DFT results

Task: estimate the r2SCAN+D4 result for rhombohedral Bi2GeSe4 (space group R-3m, #166).
Answer: density 6.98 g/cm³ and energy above competing phases 28 meV/atom

Q: What does DFT-PBEsol give for HoMgNi (space group P-62m)?
A: The density is 7.21 g/cm³, the energy above competing phases is 45 meV/atom and the states at Fermi level is 0.84 per eV per atom.

Task: estimate the DFT-r2SCAN result for orthorhombic Pt5Ga3 (space group Cmmm, #65).
Answer: density 16.53 g/cm³, energy above competing phases 23 meV/atom, cohesive energy 5.20 eV/atom and states at Fermi level 0.31 per eV per atom

Q: What does DFT-r2SCAN give for orthorhombic YCu5Si3 (space group Pnma, #62)?
A: The density is 6.49 g/cm³, the energy above competing phases is 57 meV/atom, the cohesive energy is 4.50 eV/atom and the states at Fermi level is 0.24 per eV per atom.

Task: estimate the r2SCAN+rVV10 result for Ca3ZrO5 (space group I4/mcm).
Answer: density 3.88 g/cm³, energy above competing phases 346 meV/atom and cohesive energy 6.13 eV/atom

Q: What does DFT-r2SCAN give for rhombohedral BaSr2PbF8 (space group R-3m, #166)?
A: The density is 5.36 g/cm³, the energy above competing phases is 11 meV/atom and the cohesive energy is 5.07 eV/atom.

Task: estimate the r2SCAN+rVV10 result for Zr3Pd4 (space group R-3).
Answer: density 9.29 g/cm³, energy above competing phases 18 meV/atom, cohesive energy 5.82 eV/atom and states at Fermi level 0.55 per eV per atom

Q: What does HSEsol give for triclinic Cs12Pb11ZnBr24Cl12 (space group P1, #1)?
A: The density is 4.82 g/cm³ and the energy above competing phases is 21 meV/atom.

Q: What does r2SCAN+D4 give for rhombohedral GaSiSe (space group R3m, #160)?
A: The density is 4.17 g/cm³ and the states at Fermi level is 0.174 per eV per atom.

Task: estimate the DFT (LDA) result for Mo2GaC MAX phase (space group P63/mmc).
Answer: density 8.90 g/cm³, energy above competing phases 26 meV/atom and states at Fermi level 0.55 per eV per atom
Measurements on Mo2GaC (P63/mmc) find a density of 8.79 g/cm³ (theoretical density from lattice parameters).

Task: estimate the DFT-r2SCAN result for half-Heusler TiRhSb (space group F-43m, #216).
Answer: density 7.96 g/cm³, energy above competing phases -271 meV/atom and cohesive energy 5.16 eV/atom

Q: What does DFT-r2SCAN give for rhombohedral Pr2Co14Al3 (space group R-3m, #166)?
A: The density is 7.67 g/cm³, the energy above competing phases is 123 meV/atom and the states at Fermi level is 0.98 per eV per atom.

Q: What does DFT-r2SCAN give for hexagonal Ba3Rh(CN)3 (space group P6_3/m, #176)?
A: The density is 4.55 g/cm³, the energy above competing phases is -94 meV/atom and the cohesive energy is 5.62 eV/atom.

Task: estimate the DFT-r2SCAN result for Sr3Ga5 (space group P63/mmc).
Answer: density 5.12 g/cm³, energy above competing phases 85 meV/atom, cohesive energy 2.94 eV/atom and states at Fermi level 0.38 per eV per atom

Q: What does DFT-r2SCAN give for MgSc2O4 (space group Fd-3m)?
A: The density is 3.55 g/cm³, the energy above competing phases is 47 meV/atom and the cohesive energy is 6.57 eV/atom.

Q: What does DFT-r2SCAN give for rhombohedral Hf3Co8Ga (space group R-3m, #166)?
A: The density is 11.17 g/cm³, the energy above competing phases is 68 meV/atom, the cohesive energy is 5.22 eV/atom and the states at Fermi level is 0.74 per eV per atom.

Q: What does DFT-r2SCAN give for monoclinic Hf15RuGe16 (space group Cm, #8)?
A: The density is 11.33 g/cm³, the energy above competing phases is 73 meV/atom, the cohesive energy is 5.73 eV/atom and the states at Fermi level is 0.36 per eV per atom.

Task: estimate the DFT-r2SCAN result for orthorhombic SmCu2Al (space group Pnma, #62).
Answer: density 7.07 g/cm³, energy above competing phases 67 meV/atom and states at Fermi level 0.62 per eV per atom

Task: estimate the DFT-r2SCAN result for SrGe3 (space group P63/mmc).
Answer: density 5.36 g/cm³, energy above competing phases 132 meV/atom, cohesive energy 3.66 eV/atom and states at Fermi level 0.34 per eV per atom

Q: What does DFT-r2SCAN give for Pt3Cu2 (space group I4/mmm) (no spin)?
A: The density is 17.11 g/cm³, the cohesive energy is 5.09 eV/atom and the states at Fermi level is 1.059 per eV per atom.

Q: What does DFT-r2SCAN give for orthorhombic NiPdSi2 (space group Pmn2_1, #31)?
A: The density is 6.85 g/cm³, the energy above competing phases is 67 meV/atom, the cohesive energy is 4.95 eV/atom and the states at Fermi level is 0.26 per eV per atom.

Q: What does DFT-r2SCAN give for tetragonal thorium oxide telluride (ThOTe) (space group P4/nmm, #129)?
A: The density is 8.52 g/cm³, the energy above competing phases is -92 meV/atom and the cohesive energy is 6.57 eV/atom.
As measured, it has a density of 9.72 g/cm³ (PbFCl type, X-ray density, X-ray diffraction).

Q: What does r2SCAN+rVV10 give for pyrochlore lutetium hafnate (space group Fd-3m, #227)?
A: The density is 9.86 g/cm³, the energy above competing phases is 88 meV/atom and the cohesive energy is 7.68 eV/atom.
Measurements on Lu2Hf2O7 (disordered fluorite, Fm-3m) find a density of 9.4 g/cm³ (approximate value).

Task: estimate the r2SCAN+U result for pyroxene CaMnGe2O6.
Answer: density 4.49 g/cm³ and energy above competing phases -12 meV/atom